uncovered TiN(100) compared with amorphous SiO₂ having an OH density of 4.1 nm⁻², initial uptake of MoOCl4 after the inhibitor aniline (100 Pa; a layer with a one-molecule gap in each cell wherever it stays), precursor gas at 10 Pa | transition-state theory on r2SCAN+rVV10 (no better than guessing on published processes) (remark: this method missed its lab check on sticking probabilities; first steps on ideal surfaces, not a film's selectivity; one patch of a glass that a learned potential made; the slab has a lower form; this approach missed its lab check on selectivity; uptake on TiN(100) may be too high) | decimal log of the ratio of uptake rates on TiN(100) and on SiO₂ at 250 °C 1.2 | decimal log of the ratio of uptake rates on TiN(100) and on SiO₂ at 400 °C 1.8 | decimal log of the ratio of uptake rates on TiN(100) and on SiO₂ at 550 °C 2.3